When a Br dopant on a S site (site 1 of 3) in GaBa2LiS4 in P21/m (1-in-16 replacement) is calculated with PBEsol, the M_tot per cell is 1 μB and the largest atomic spin magnetic moment is 0.203 μB.
We ran TPSS on a Zn dopant on a Sc site (site 1 of 3) in Sc3InO6 in Cm (x_Zn = 11.1%) and found that its M_tot per cell is 1 μB and its largest atomic spin magnetic moment is 0.184 μB.
We ran r2SCAN on a Sc dopant on a Li site (site 1 of 2) in Föppl-structure lithium peroxide (1-in-16 replacement) and found that its M_tot per cell is 2 μB and its largest atomic spin magnetic moment is 0.595 μB.
We ran PBEsol on P substituting for Se in SrSe2 in C2/c (1 in 16) and found that its M_tot per cell is 1 μB and its largest atomic spin magnetic moment is 0.277 μB.
We ran optB88-vdW on Pb substituting for Tl in Rb2NaTlF6 in Fm-3m (1 in 4) and found that its M_tot per cell is 1 μB and its largest atomic spin magnetic moment is 0.304 μB.
We ran r2SCAN on a neutral La-on-Tl antisite defect (site 1 of 2) in Tl2ScLaSe4 in P2/m (32 atoms per supercell) (remark: doubtful: the moment doesn't fit the electron count, so bands are partly filled on this k-mesh) and found that its M_tot per cell is 0.530 μB and its largest atomic spin magnetic moment is 0.266 μB.
When Mo substituting for Al in B20 PtAl in P213 (1 in 16) is calculated with HSE06 (remark: doubtful), the M_tot per cell is 1.997 μB.
When Sn substituting for As (site 2 of 2) in In7P3As4 in R3 (1 in 8) is calculated with r2SCAN (remark: doubtful), the M_tot per cell is 0.250 μB and the largest atomic spin magnetic moment is 0.041 μB.
We ran PBEsol on a Sc dopant on a La site in FeLaBa2O6 in Fm-3m (1-in-4 replacement) and found that its M_tot per cell is 12 μB and its largest atomic spin magnetic moment is 2.371 μB.
When a Pb dopant on a Bi site (site 2 of 3) in Bi3SbSe3Te3 in Cm (1-in-9 replacement) is calculated with LDA (remark: doubtful), the M_tot per cell is 0.259 μB and the largest atomic spin magnetic moment is 0.023 μB.
We ran r2SCAN+rVV10 on a S dopant on a N site (site 2 of 2) in MgCN2 (magnesium cyanamide) in Pnma (1-in-16 replacement) and found that its M_tot per cell is 1 μB and its largest atomic spin magnetic moment is 0.168 μB.
When a H dopant on an O site (5-fold site) in CrLiRbO4 in P31c (1-in-24 replacement) is calculated with vdW-DF-C09, the M_tot per cell is 1 μB and the largest atomic spin magnetic moment is 0.778 μB.
When a Cu dopant on a Ti site in layered perovskite strontium orthotitanate (1-in-5 replacement) is calculated with MS0, the M_tot per cell is 1 μB and the largest atomic spin magnetic moment is 0.391 μB.
When a Cd dopant on a Sc site (4-fold site) in Sc4MgCaO8 in R3m (1-in-16 replacement) is calculated with MS1, the M_tot per cell is 1 μB and the largest atomic spin magnetic moment is 0.129 μB.
We ran AM05 on a Hg dopant on an In site (site 2 of 2) in InY3O6 in R-3 (1-in-4 replacement) and found that its M_tot per cell is 1 μB and its largest atomic spin magnetic moment is 0.168 μB.
We ran DSH on a neutral Ba vacancy (site 1 of 2) in WBaN3 in P1 (30 atoms per supercell) (remark: doubtful: the run may have ended in a false, metastable or unconverged electronic or spin state) and found that its M_tot per cell is 2 μB.
When Zr substituting for Sn in Sn2TiO4 in P42/mbc (1 in 8) is calculated with r2SCAN, the M_tot per cell is 2 μB and the largest atomic spin magnetic moment is 0.376 μB.
When Sc substituting for W in wolframite-type MgWO4 in P2/c (1 in 4) is calculated with PBEsol, the M_tot per cell is 3 μB and the largest atomic spin magnetic moment is 0.554 μB.
We ran r2SCAN on Zn substituting for Co in Ir2CoNi in I4/mmm (11.1% Zn) (remark: doubtful) and found that its M_tot per cell is 31.22 μB.
When a Cd dopant on a Tl site in TlHgCsCl6 in P312 (1-in-6 replacement) is calculated with r2SCAN, the M_tot per cell is 1 μB and the largest atomic spin magnetic moment is 0.081 μB.
When a neutral La vacancy (site 1 of 3) in LuLa3O6 in Pm (30 atoms per supercell) is calculated with r2SCAN+D3(BJ), the M_tot per cell is 1 μB and the largest atomic spin magnetic moment is 0.583 μB.
We ran LDA on a N dopant on an O site in a sheet of Sn2CdO2Br2 (x_N = 16.7%) and found that its M_tot per cell is 1 μB and its largest atomic spin magnetic moment is 0.309 μB.
When a Cd dopant on a vanadium site in wolframite-type indium vanadate in P2/c (1-in-4 replacement) is calculated with PBEsol (remark: doubtful: the cell isn't fully relaxed), the M_tot per cell is 1.802 μB and the largest atomic spin magnetic moment is 0.282 μB.
When a Sb dopant on a Zn site in ZnBaSe2 in P42/m (1-in-8 replacement) is calculated with r2SCAN, the M_tot per cell is 1 μB and the largest atomic spin magnetic moment is 0.211 μB.
We ran r2SCAN on a neutral Tl vacancy in Rb4TlF5 in I4 (40-atom cell) and found that its M_tot per cell is 1 μB and its largest atomic spin magnetic moment is 0.281 μB.
We ran PBEsol on an Au dopant on a Si site in Mg2SiO4 (magnesium orthosilicate) in P-3m1 (1-in-6 replacement) and found that its M_tot per cell is 1 μB and its largest atomic spin magnetic moment is 0.496 μB.
We ran r2SCAN+D3(BJ) on Hf substituting for Lu in M-type LuTaO4 in C2/c (1 in 4) and found that its M_tot per cell is 1 μB.
When a Sb dopant on a Te site (site 2 of 3) in Cd6SSe2Te3 in Cm (x_Sb = 16.7%) is calculated with r2SCAN+D4 (remark: doubtful), the M_tot per cell is 0.333 μB and the largest atomic spin magnetic moment is 0.097 μB.
When a Rb dopant on a Ba site in RuLaBa2O6 in P-1 (1-in-6 replacement) is calculated with r2SCAN (remark: not the ground state), the M_tot per cell is 8 μB.
When S substituting for Te (site 6 of 7) in Mo3VSeTe7 in P3m1 (1 in 21) is calculated with r2SCAN+rVV10, the M_tot per cell is 3.021 μB and the largest atomic spin magnetic moment is 1.138 μB.
We ran r2SCAN on a neutral vanadium vacancy in K2H2VOF5 in C2/c (44 atoms per supercell) and found that its M_tot per cell is 3 μB and its largest atomic spin magnetic moment is 0.832 μB.
When a neutral Na vacancy (site 2 of 2) in RbK3Na2As2 in P3m1 (32-atom cell) is calculated with PBEsol, the M_tot per cell is 1 μB and the largest atomic spin magnetic moment is 0.118 μB.